Calculated properties

r2SCAN meta-GGA gives the O atom (of those within 4 Å) whose 1s level changes most at an O vacancy holding two H (charge 0) in InGaZnO4 in a low-density amorphous state at 5.24 g/cm³ (remark: such values missed their lab check; a learned potential made the glass; some sites include a lasting rearrangement of the glass) an absolute value of C_Q(¹⁷O), averaged over 9 sites of 3.50 MHz, a smallest magnitude of C_Q = e²qQ/h for ¹⁷O among 9 sites of 1.13 MHz, a largest absolute ¹⁷O NQCC (C_Q) of 9 oxygen sites of 4.94 MHz and a 1σ scatter of absolute ¹⁷O C_Q values over 9 sites of 1.36 MHz.

r2SCAN meta-GGA gives the O atom (of those within 4 Å) whose 1s level changes most at an O vacancy (charge +2) in amorphous In-Ga-Zn oxide (In:Ga:Zn = 2:1:3) (remark: such values missed their lab check; a learned potential made the glass; some sites include a lasting rearrangement of the glass) a mean abs(C_Q) of ¹⁷O bonded to 1 In and 3 Zn (7 sites) of 2.31 MHz.

LAK on r2SCAN geometries predicts that a hydroxyl's O at an O vacancy holding two H (charge +2) in amorphous In-Zn mixed oxide with a molar In-to-Zn ratio of 5:1 (remark: such values missed their lab check; a learned potential made the glass; some sites include a lasting rearrangement of the glass) has an absolute value of C_Q(¹⁷O), averaged over 7 sites of 5.56 MHz, a smallest magnitude of C_Q = e²qQ/h for ¹⁷O among 7 sites of 3.80 MHz, a largest absolute ¹⁷O NQCC (C_Q) of 7 oxygen sites of 6.57 MHz and a 1σ scatter of absolute ¹⁷O C_Q values over 7 sites of 1.16 MHz.

r2SCAN meta-GGA gives the O atom (of those within 4 Å) whose 1s level changes most at an O vacancy (charge +2) in amorphous In-Zn mixed oxide with a molar In-to-Zn ratio of 1:2 (remark: such values missed their lab check; a learned potential made the glass; some sites aren't minima in HSE06; some sites include a lasting rearrangement of the glass) an absolute value of C_Q(¹⁷O), averaged over 31 sites of 3.15 MHz, a smallest magnitude of C_Q = e²qQ/h for ¹⁷O among 31 sites of 1.29 MHz, a largest absolute ¹⁷O NQCC (C_Q) of 31 oxygen sites of 5.54 MHz, a 1σ scatter of absolute ¹⁷O C_Q values over 31 sites of 1.16 MHz, a mean abs(C_Q) of ¹⁷O bonded to 2 In and 1 Zn (3 sites) of 3.93 MHz and a mean abs(C_Q) of ¹⁷O bonded to 2 In and 2 Zn (8 sites) of 2.86 MHz.